[r²SCAN] Al4ZnRu3 (space group P4/mmm, no. 123): n(Ru 4d) per atom summed over filled states = 7.7, band center ε_4d − E_F of occupied Ru states = -2.34 eV, n(Zn 3d) per atom summed over filled states = 9.9, band center ε_3d − E_F of occupied Zn states = -8.17 eV, n(Al 3p) per atom summed over filled states = 2.1, band center ε_3p − E_F of occupied Al states = -4.18 eV